First-principles data

| formula | space group | system | theory | result |
|---|---|---|---|---|
| ZnBe3O4 | I-42m, No. 121 | neutral beryllium vacancy defect, 2b lattice site, (x, y, z) = (0, 0, 0.5), Be-rich chemical potential limit | r2SCAN | unrelaxed formation energy 9.32 eV; change of net moment 2 μB |
| Cu4TiS4 | I-42m, No. 121 | neutral titanium vacancy defect, titanium chemical potential at its upper limit | r2SCAN | unrelaxed formation energy 5.51 eV; change of net moment 2 μB |
| ScCoB4 | Pbam, No. 55 | neutral cobalt vacancy defect, cobalt chemical potential at its upper limit | r2SCAN | unrelaxed formation energy 2.53 eV; change of net moment 0.0 μB |
| GdBi2O4Cl | P4/mmm | neutral Cl vacancy, Cl-rich | r2SCAN | unrelaxed formation energy 3.11 eV |
| Sc4MgGa5 | P4/mmm | neutral Sc vacancy, site 2g at 0 0 0.4, Sc-rich | r2SCAN | unrelaxed formation energy 1.52 eV; change of net moment 0.2 μB |
| Ba2Zn4GaSi3 | P-4m2 | neutral Ga vacancy, Ga-rich | r2SCAN | unrelaxed formation energy 0.85 eV |
| Ba5Si8O21 | C2/c, No. 15 | neutral barium vacancy defect, 8f (0.11, 0.48, 0.44), under barium-rich growth conditions | r2SCAN | unrelaxed formation energy 12.46 eV; change of net moment 2 μB |
| CaZnSn | P63mc, No. 186 | neutral zinc vacancy defect, zinc chemical potential at its upper limit | r2SCAN | unrelaxed formation energy 1.14 eV |